We ran HSE06 on Bi3Ga4Sb (I4mm, no. 107) (with the lattice vectors of In4Bi3Sb) and found that its calculated band gap is 0.00 eV. When C10H10O2S2 (C2/c) (+0.75% biaxial strain in the (010) plane) is calculated with HSE06+D3, the calculated band gap is 4.70 eV. When CoFeNi10Pd4 (C2/m, no. 12) is calculated with PBEsol+DMFT, the calculated band gap is 0.00 eV. We ran PBEsol on GeMoSi (P3_212, no. 153) (-0.75% isotropic strain within the (11-20) plane) and found that its calculated band gap is 0.00 eV. We ran HSE06 on CdCu2SiTe4 (Ama2, no. 40) ([100]–[010] shear strain: +4.5%) and found that its calculated band gap is 1.22 eV. We ran LDA on Al3CoHf3Rh2 (P-62m, no. 189) and found that its calculated band gap is 0.00 eV. We ran LDA on C3HfMoSi (P3m1, no. 156) and found that its calculated band gap is 0.00 eV. We ran HSE06 on SnGeSeTe (R3m) and found that its calculated band gap is 0.38 eV.